DFT results

r²SCAN run on AuCe2Si3 (No. 187) finished: Ce 5d orbital occupancy per atom = 2.4, occupied Ce 5d band center relative to the Fermi level = -2.29 eV, Ce 4f orbital occupancy per atom = 1.1, occupied Ce 4f band center relative to the Fermi level = -0.34 eV, Au 5d orbital occupancy per atom = 9.4, occupied Au 5d band center relative to the Fermi level = -5.48 eV
r2SCAN+U run on PuIn2Ba3O9 (No. 164) finished: Ba 5p orbital occupancy per atom = 5.9, band center ε_5p − E_VBM of occupied Ba states = -11.09 eV, In 5s orbital occupancy per atom = 0.6, band center ε_5s − E_VBM of occupied In states = -5.19 eV, In 5p orbital occupancy per atom = 0.8, band center ε_5p − E_VBM of occupied In states = -3.27 eV
r²SCAN run on TiNbGa6 (P4/mmm) finished: Ga 4p orbital occupancy per atom = 2.1, occupied Ga 4p band center relative to the Fermi level = -4.14 eV
r2SCAN+rVV10 run on C10H12CoNO7P (No. 2) finished: N 2p orbital occupancy per atom = 2.8, band center ε_2p − E_VBM of occupied N states = -6.45 eV, H 1s orbital occupancy per atom = 0.6, band center ε_1s − E_VBM of occupied H states = -7.58 eV, Co 3d orbital occupancy per atom = 7.2, band center ε_3d − E_VBM of occupied Co states = -1.95 eV
r²SCAN run on AlY5Ge5 (No. 63) finished: Y 4d orbital occupancy per atom = 2.1, occupied Y 4d band center relative to the Fermi level = -2.08 eV, Al 3p orbital occupancy per atom = 2.1, occupied Al 3p band center relative to the Fermi level = -3.38 eV, Ge 4s orbital occupancy per atom = 1.3, occupied Ge 4s band center relative to the Fermi level = -8.78 eV
r²SCAN run on PrSi (No. 62) finished: Pr 5d orbital occupancy per atom = 2.3, occupied Pr 5d band center relative to the Fermi level = -1.79 eV, Si 3p orbital occupancy per atom = 2.8, occupied Si 3p band center relative to the Fermi level = -2.64 eV
r²SCAN run on GdCs3F6 (No. 87) finished: Cs 5p orbital occupancy per atom = 5.9, band center ε_5p − E_VBM of occupied Cs states = -5.44 eV, Gd 5d orbital occupancy per atom = 1.0, band center ε_5d − E_VBM of occupied Gd states = -1.94 eV, Gd 4f orbital occupancy per atom = 7.1, band center ε_4f − E_VBM of occupied Gd states = -0.66 eV
r²SCAN run on Al4GaPt3La2 (No. 115) finished: Ga 4s orbital occupancy per atom = 1.0, occupied Ga 4s band center relative to the Fermi level = -6.80 eV, Ga 4p orbital occupancy per atom = 2.3, occupied Ga 4p band center relative to the Fermi level = -3.28 eV, Al 3p orbital occupancy per atom = 2.1, occupied Al 3p band center relative to the Fermi level = -3.20 eV
r2SCAN+U run on Mn2LaBaO5 (No. 123) finished: Ba 5p orbital occupancy per atom = 5.9, occupied Ba 5p band center relative to the Fermi level = -12.52 eV, La 5d orbital occupancy per atom = 1.2, occupied La 5d band center relative to the Fermi level = -4.29 eV, La 4f orbital occupancy per atom = 0.3, occupied La 4f band center relative to the Fermi level = -3.08 eV
r²SCAN run on Nb6FeGa2 (P-62m) finished: Ga 4p orbital occupancy per atom = 2.3, occupied Ga 4p band center relative to the Fermi level = -2.52 eV
r²SCAN run on Ga3Ir4La2Ge (No. 115) finished: La 5d orbital occupancy per atom = 2.0, occupied La 5d band center relative to the Fermi level = -2.99 eV, La 4f orbital occupancy per atom = 0.2, occupied La 4f band center relative to the Fermi level = -1.97 eV, Ir 5d orbital occupancy per atom = 8.1, occupied Ir 5d band center relative to the Fermi level = -2.66 eV
r²SCAN run on LuTeO3Br (No. 62) finished: Te 5p orbital occupancy per atom = 1.9, band center ε_5p − E_VBM of occupied Te states = -3.98 eV, Br 4p orbital occupancy per atom = 5.5, band center ε_4p − E_VBM of occupied Br states = -0.97 eV, O 2p orbital occupancy per atom = 5.0, band center ε_2p − E_VBM of occupied O states = -2.47 eV
r2SCAN+rVV10 run on NpLi8Te6 (No. 148) finished: Np 6d orbital occupancy per atom = 2.4, Np 5f orbital occupancy per atom = 4.0, band center ε_5f − E_VBM of occupied Np states = -0.75 eV, Te 5s orbital occupancy per atom = 1.7, band center ε_5s − E_VBM of occupied Te states = -9.78 eV, Te 5p orbital occupancy per atom = 5.0
r²SCAN run on LaCu2Ag (R-3m) finished: La 5d orbital occupancy per atom = 2.4, occupied La 5d band center relative to the Fermi level = -2.21 eV, La 4f orbital occupancy per atom = 0.1, occupied La 4f band center relative to the Fermi level = -2.21 eV, Cu 3d orbital occupancy per atom = 9.7, occupied Cu 3d band center relative to the Fermi level = -3.04 eV
r²SCAN run on Pt2RbS3 (No. 166) finished: Rb 4p orbital occupancy per atom = 6.0, band center ε_4p − E_VBM of occupied Rb states = -11.01 eV, Pt 5d orbital occupancy per atom = 8.6, band center ε_5d − E_VBM of occupied Pt states = -2.66 eV, S 3p orbital occupancy per atom = 4.5, band center ε_3p − E_VBM of occupied S states = -3.31 eV
r²SCAN run on GaCu3 (No. 44) finished: Cu 3d orbital occupancy per atom = 9.8, occupied Cu 3d band center relative to the Fermi level = -3.32 eV, Ga 4s orbital occupancy per atom = 1.2, occupied Ga 4s band center relative to the Fermi level = -7.34 eV, Ga 4p orbital occupancy per atom = 2.8, occupied Ga 4p band center relative to the Fermi level = -4.30 eV
r2SCAN+rVV10 run on PaCa2K3Te6 (No. 12) finished: K 3p orbital occupancy per atom = 6.0, band center ε_3p − E_VBM of occupied K states = -13.28 eV, Pa 6d orbital occupancy per atom = 2.8, Pa 5f orbital occupancy per atom = 1.7, band center ε_5f − E_VBM of occupied Pa states = -0.54 eV, Te 5s orbital occupancy per atom = 1.8
r²SCAN run on La11Co4Ga9 (Cmmm) finished: La 5d orbital occupancy per atom = 2.3, occupied La 5d band center relative to the Fermi level = -1.95 eV, La 4f orbital occupancy per atom = 0.2, occupied La 4f band center relative to the Fermi level = -1.12 eV, Co 3d orbital occupancy per atom = 7.9, occupied Co 3d band center relative to the Fermi level = -1.35 eV
r²SCAN run on Nd5Ge3C (P63/mcm) finished: Nd 5d orbital occupancy per atom = 2.0, Ge 4s orbital occupancy per atom = 1.4, occupied Ge 4s band center relative to the Fermi level = -7.64 eV, Ge 4p orbital occupancy per atom = 3.1, occupied Ge 4p band center relative to the Fermi level = -1.40 eV, C 2p orbital occupancy per atom = 3.1
r²SCAN run on CuMgSc (No. 189) finished: Sc 3d orbital occupancy per atom = 2.0, occupied Sc 3d band center relative to the Fermi level = -1.42 eV, Cu 3d orbital occupancy per atom = 9.8, occupied Cu 3d band center relative to the Fermi level = -3.27 eV
r²SCAN run on InCuNd (No. 189) finished: In 5p orbital occupancy per atom = 2.4, occupied In 5p band center relative to the Fermi level = -2.19 eV
r²SCAN run on ordered Ba0.5Sr0.5Au2 (No. 71) finished: Ba 5p orbital occupancy per atom = 6.0, occupied Ba 5p band center relative to the Fermi level = -13.90 eV, Au 5d orbital occupancy per atom = 9.8, occupied Au 5d band center relative to the Fermi level = -4.44 eV
r²SCAN run on NdV2O9I (No. 57) finished: Nd 5d orbital occupancy per atom = 1.1, band center ε_5d − E_VBM of occupied Nd states = -2.95 eV, V 3d orbital occupancy per atom = 2.9, band center ε_3d − E_VBM of occupied V states = -3.18 eV, I 5p orbital occupancy per atom = 2.2, band center ε_5p − E_VBM of occupied I states = -4.92 eV
r²SCAN run on Am2LiFrO4 (No. 63) finished: Am 6d orbital occupancy per atom = 1.3, occupied Am 6d band center relative to the Fermi level = -4.27 eV, Am 5f orbital occupancy per atom = 6.3, occupied Am 5f band center relative to the Fermi level = -1.00 eV, O 2p orbital occupancy per atom = 4.9, occupied O 2p band center relative to the Fermi level = -3.77 eV
r²SCAN run on Ti5Na4O12 (No. 12) finished: Ti 3d orbital occupancy per atom = 2.0, band center ε_3d − E_VBM of occupied Ti states = -2.81 eV, O 2p orbital occupancy per atom = 4.9, band center ε_2p − E_VBM of occupied O states = -1.96 eV
r2SCAN+rVV10 run on In2USnCl8 (P-1) finished: Sn 5s orbital occupancy per atom = 1.9, band center ε_5s − E_VBM of occupied Sn states = -5.03 eV, Sn 5p orbital occupancy per atom = 1.3, Cl 3p orbital occupancy per atom = 5.3, band center ε_3p − E_VBM of occupied Cl states = -3.23 eV
r²SCAN run on CdCeAsO (No. 129) finished: Ce 5d orbital occupancy per atom = 1.3, band center ε_5d − E_VBM of occupied Ce states = -4.68 eV, Ce 4f orbital occupancy per atom = 1.2, band center ε_4f − E_VBM of occupied Ce states = -0.46 eV, Cd 4d orbital occupancy per atom = 10, band center ε_4d − E_VBM of occupied Cd states = -9.79 eV
r²SCAN run on SnIn2S4 (No. 62) finished: In 5s orbital occupancy per atom = 0.9, band center ε_5s − E_VBM of occupied In states = -6.66 eV, In 5p orbital occupancy per atom = 1.5, Sn 5s orbital occupancy per atom = 1.8, band center ε_5s − E_VBM of occupied Sn states = -5.33 eV, Sn 5p orbital occupancy per atom = 1.6
r²SCAN run on IrRu4La2B4 (No. 69) finished: Ir 5d orbital occupancy per atom = 7.8, occupied Ir 5d band center relative to the Fermi level = -3.00 eV, B 2p orbital occupancy per atom = 2.3, occupied B 2p band center relative to the Fermi level = -3.60 eV
r2SCAN+rVV10 run on HgPbBaO2I2 (No. 8) finished: Ba 5p orbital occupancy per atom = 5.9, band center ε_5p − E_VBM of occupied Ba states = -11.30 eV, Pb 6s orbital occupancy per atom = 1.9, band center ε_6s − E_VBM of occupied Pb states = -6.10 eV, Pb 6p orbital occupancy per atom = 1.1, band center ε_6p − E_VBM of occupied Pb states = -2.55 eV
r2SCAN+rVV10 run on TaNiSe3 (Ama2) finished: Ni 3d orbital occupancy per atom = 8.7, occupied Ni 3d band center relative to the Fermi level = -1.99 eV, Ta 5d orbital occupancy per atom = 3.9, Se 4p orbital occupancy per atom = 4.4, occupied Se 4p band center relative to the Fermi level = -3.46 eV
r²SCAN run on Rh3Co2V3 (No. 47) finished: V 3d orbital occupancy per atom = 3.9, occupied V 3d band center relative to the Fermi level = -2.20 eV, Co 3d orbital occupancy per atom = 7.8, occupied Co 3d band center relative to the Fermi level = -2.16 eV, Rh 4d orbital occupancy per atom = 8.3, occupied Rh 4d band center relative to the Fermi level = -3.40 eV